First-principles data

## LiBaInP2 (P21/c)
DFT-PBE results
calculated smallest valence-to-conduction band separation at the same k-point: 1.28 eV